Simulation summary

Calculations on Ag1 Au2 Cu1 In2 in C2 with r2SCAN meta-GGA yield a bulk modulus B of 99 GPa. With GGA-PBEsol, we obtain for Ti6N in P-31m a bulk modulus B of 140 GPa. Calculations on Cd3Mg4S6Se in R3m with GGA-PBEsol yield a bulk modulus B of 57 GPa. With Stillinger-Weber (force field), we obtain for Cd1 Te3 Zn2 in P31m a bulk modulus B of 51 GPa. Calculations on Ag1 Cu1 Ge1 Se1 Te2 in P2₁ with GGA-PBEsol yield a bulk modulus B of 55 GPa. Calculations on Ba2 Bi1 N1 Sr1 in P4/mmm with PET-MAD-S 1.6+D3(BJ) (machine-learned potential) yield a bulk modulus B of 44 GPa. Calculations on Rh1 V2 in Fd-3m with PET-OMat-S (machine-learned potential) yield a bulk modulus B of 193 GPa. With MACE-MPA-0 (machine-learned potential), we obtain for Fe3Pt6Mn2Ni in C2/m (remark: not the ground state) a bulk modulus B of 191 GPa. With GGA-PBEsol, we obtain for Ag1 Cu2 Sn2 in P-3m1 a bulk modulus B of 86 GPa. Calculations on Ti3WAl2 in P-3m1 with HSE06 hybrid DFT yield a bulk modulus B of 158 GPa. Calculations on Fe1 V2 in P-3m1 with MACE-MPA-0 (machine-learned potential) yield a bulk modulus B of 217 GPa. Calculations on Bi1 Sc3 Se4 Te2 in Cm with rVV10 yield a bulk modulus B of 34 GPa.